formula, case, method, remark, B 1s core-electron binding energy (CEBE) from the adsorbate-free substrate's vacuum level on a scale anchored to one measured line [eV]
α-cristobalite SiO2(101) with 4.9 single silanols per nm², "B atom (in BCl3HHfO2; bonded to 2 O, and to O of the surface) of the adsorbed product of the step B-O-H* + HfCl4 → B-O-HfCl3* + HCl (earlier: BCl3 binds at O-H and loses Cl as HCl, then H2O replaces the grafted group's Cl with OH, releasing HCl (twice)), coverage 0.61 per nm²", HSE06 ΔSCF on r2SCAN+rVV10 geometries, "its lab check passed, but had no case like this; the product may have lower forms", 198.78
non-crystalline Al2O3 carrying 7.2 OH per nm² of surface, "B atom (in B2H6; bonded to 3 H, and to O of the surface) of reacted B2H6 (rearranged), at a coverage of 0.90/nm²", PBEsol ΔSCF on r2SCAN+rVV10 geometries, "its lab check passed, but had no case like this; one small patch, and a learned potential made the glass; the surface is metastable, as it has a lower form; other products may be lower", 195.65
Si(111)–CH3 (one Si–CH3 bond on each surface Si), "B atom (in BF2; bonded to 2 F, and to C of the surface) of reacted BF3 (split into CH3BF2 (with CH3 from the slab, with no bond to the surface) and F (on Si)), at a coverage of 0.87/nm²", r2SCAN ΔSCF on r2SCAN+rVV10 geometries, "its lab check passed, but had no case like this; other products may be lower; less sure, as electrons probably drifted into a level that the hole pulls down", 198.39
surface-hydroxylated m-HfO2(-111) (2.3 OH_t and 2.3 OH_br per nm²), "B atom (bonded to 4 H and B; one of 2 alike) of intact adsorbed B2H6, at a coverage of 0.76/nm²", r2SCAN ΔSCF on r2SCAN+rVV10 geometries, "its lab check passed, but had no case like this; at best metastable, as a reacted form is lower", 195.57